Simulation summary

When the reaction Ru(C6H6)(chd·H)* + H2 → RuH(C6H6)(chd·H)* + H* (with that H on an atom that held the fragment, and then RuC12H16 leaves to the gas) on amorphous SiO2 with 4.1 OH per nm², carrying the product of O-H* + Ru(C6H6)(chd) → O-Ru(C6H6)(chd·H)* (10 Pa gas pressure, 1.45 nm² cell) is calculated with transition-state theory on rev-vdW-DF2//r2SCAN+rVV10 (remark: not checked against measurements; a lower path may exist; one patch of a glass that a learned potential made; the precursor's own reaction is doubtful; the reference surface relaxed to a lower form; the slab has a lower form; with estimated vibrations), the Arrhenius activation energy of the surface reaction starting from the adsorbed state at 250 °C is 0.77 eV, the log10 of the rate constant from the adsorbed state in s⁻¹ at 250 °C is 4.6, the log10 of the rate constant of the reverse reaction in s⁻¹ at 250 °C is 6.2 and the log10 of the reaction probability at 250 °C is -8.9.